cubic O₃Sc₂, V_Sc center | PBE0 (remark: the host may rearrange around v_Sc(+2); the host may rearrange around v_Sc(+1); a lower state of v_Sc(+2) may be missing) | ε(+2/+1) − E_v: 1.07 eV
α-I₂Zr, Hᵢ center | DFT-HSE06 | ε(+1/0) − E_v: 0.30 eV | donor ionization energy (+1/0): 0.36 eV
CN₂OSr₂ in R3̄m, F_O center | DD-RSH-CAM (remark: further charges may be stable) | ε(+1/0) − E_v: 5.45 eV | donor ionization energy (+1/0): 0.95 eV | acceptor ionization energy (0/-1): 6.01 eV | E_c − ε(0/-1): 0.38 eV
HfS₂ in Fd3̄m, Liᵢ center | DFT-HSE06 | ε(+1/0) − E_v: 1.43 eV | donor ionization energy (+1/0): 0.00 eV
α-AlF₃, S_F center | DFT-HSE06 (remark: further charges may be stable) | acceptor ionization energy (0/-1): 6.41 eV | E_c − ε(0/-1): 4.11 eV
2H-CSi in P6₃mc, B_Si center | r²SCAN with HSE06 band edges | acceptor ionization energy (0/-1): 0.16 eV | E_c − ε(0/-1): 3.00 eV; vs experiment: CSi (phase not stated): defect level above the valence band 0.3 eV (for B, acceptor), defect level above the valence band 300 meV (for B, shallow boron acceptor)
y-O₇Si₂Y₂, C_O center, site 2e at 0.99 0.25 0.34 | DFT-HSE06 (remark: further charges may be stable) | ε(-1/-2) − E_v: 4.33 eV | E_c − ε(-1/-2): 2.74 eV
Bi₂Ca₂Se₅ in P3̄m1, V_Ca center | DFT-HSE06 | acceptor ionization energy (0/-1): 0.01 eV | E_c − ε(0/-1): 1.43 eV | ε(-1/-2) − E_v: 0.05 eV | E_c − ε(-1/-2): 1.39 eV